FrRb2I2Br [Cm]
functional: DFT-r2SCAN
atomic volume: 51.0 A^3/atom

SrAl2Si2O8 [P-3], on the lattice of BaAl2Si2O8
functional: DFT-HSE06
lowest zone-center optical phonon frequency (negative if imaginary): 69.90 cm-1

CaP4 [P2_1/c]
functional: DFT-PBEsol
remark: doubtful
average high-frequency dielectric constant: 9.598
lattice thermal conductivity (κxx + κyy + κzz)/3 at 300 K: 3.613 W/m·K
mean κ_lat of the monoisotopic crystal at T = 300 K: 3.623 W/m·K
direction-averaged n(0): 3.098

HfZrTiTeS5 [P1]
functional: DFT (LDA)
formation energy per atom: -1.57 eV/atom